With DFT (PBEsol), we obtain for tetragonal PtLi₂In [P4/mmm] an elastic tensor component C13 of 49.46 GPa, an elastic tensor component C33 of 62.06 GPa, an elastic tensor component C44 of 42.07 GPa, a Drude ħω_p (rms average over x, y and z) of 6.871 eV, a basal-plane Drude plasma energy ħω_p of 7.276 eV and a free-carrier plasma energy in the c direction of 5.979 eV. With BEEF-vdW, we obtain for tetragonal Mg₃Cd₃S₄Se₂ [P4mm] an E_form of -0.95 eV per atom.